NaGaSi7P2 in No. 11; HSE06; computed direct band gap 1.20 eV; crystal density 2.61 g cm⁻³; energy relative to the most stable decomposition products 14 meV/atom
LaNiSb in No. 216, (100)-oriented surface, no spin; r2SCAN; E_surf 0.85 J/m²
Li5Al10Nb3V2N20 in No. 4, (10-3)-oriented surface; r2SCAN; ionization potential (IP) 4.72 eV
SbAsTe3 in No. 12; r2SCAN+rVV10; crystal density 6.10 g cm⁻³; energy relative to the most stable decomposition products 18 meV/atom; energy of cohesion 2.70 eV/atom
ScIrTe3 in No. 29; r2SCAN; K0 68 GPa
AlSi2ON3 in No. 11; r2SCAN; volume per atom 10.8 Å^3/atom
Al2Si5C5N2 in R3m, temperature: 300, grain: 20; r2SCAN; lattice thermal conductivity along [001] at 300 K obtained by solving the BTE with r2SCAN force constants 184.61 W/m·K
Be2GaN in No. 194; r2SCAN; current spin polarisation (positive for majority spin) 0.00 %; minimum plasma energy ħω_p over all directions 3.30 eV; largest principal value of the plasma frequency tensor 7.39 eV; resistivity × mean free path (ρλ) 12.3 10⁻¹⁶ Ω m²; minimum ρλ over the transport axes 9.8 10⁻¹⁶ Ω m²; ρλ along the worst axis 25.3 10⁻¹⁶ Ω m²
ZnInAlS4 in Imma; r2SCAN+rVV10; K0 88 GPa
ZnGeN2 in I-42d, temperature: 300; Boltzmann equation in the hybrid HSE06; average κL at 300 K (HSE06, BTE) 65.50 W/m·K; phonon thermal conductivity κph at 300 K in the direction of poorest heat conduction, calculated with HSE06 62.9 W/m·K; κL anisotropy (max/min) at 300 K from the HSE06 phonon BTE 1.12; average fractional linewidth Γ/ω at T = 300 K from the HSE06 phonon BTE 0.64 %; off-diagonal share of the lattice thermal conductivity at 300 K in an HSE06 BTE calculation 0.46 %
NaInSb2 in No. 113, temperature: 600, bands: hse06, carriers: electrons, doping: 19; strained cells' levels (r2SCAN, without spin-orbit coupling); conduction-band deformation potential 1.3 eV
Hg3Ta4O12 in No. 160, (11-20)-oriented surface; r2SCAN (remark: perhaps lowered by a distortion); E_surf 0.76 J/m²